Simulation summary

GaAlNP in Cm, neutral Ga vacancy (next to 2 N), 36-atom cell, from the pure elements / GGA-PBEsol / defect formation energy: 2.90 eV